| compound | case | method | remark | isotropic ²⁷Al hyperfine coupling a [MHz] | axial ²⁷Al hyperfine coupling b (A∥ = a + 2b) [MHz] |
|---|---|---|---|---|---|
| sapphire (Al2O3) | Ca_Al-Cu_i, charge +2, spin 1, about C1 symmetry, nucleus: Al with 6 O at 1.80 to 1.99 Å and 1 Cu at 2.27 Å, 2.27 Å from the atom with the most spin | DD-PBE0 on HSE06 geometries | the isotropic part lacks core polarization | -6.23 | 0.65 |
| w-AlN | Ga_Al-Zr_Al, charge 0, spin 1/2, about Cs symmetry, nucleus: Al with 4 N at 1.87 to 1.93 Å, 2.93 Å from the atom with the most spin, mean of 2 alike | DD-PBE0 on HSE06 geometries | the isotropic part lacks core polarization | 4.51 | -0.64 |